## Sc2InGaAl2N6 (C2)
GGA-PBE results
mean distance from In to its 6 nearest neighbours: 2.279 Å
mean distance from Ga to its 6 nearest neighbours: 2.188 Å

## Sc2InN3 (Immm)
r²SCAN results
mean distance from In to its 6 nearest neighbours: 2.319 Å

## InAl2Sc3N6 (Cm)
r²SCAN results
mean distance from In to its 6 nearest neighbours: 2.288 Å
mean distance from Al to its 6 nearest neighbours: 2.146 Å

## MgInGaO4 (Imma)
GGA-PBE results
mean distance from In to its 6 nearest neighbours: 2.180 Å

## In2Si2O7 (C2/m)
GGA-PBE results
mean distance from In to its 6 nearest neighbours: 2.203 Å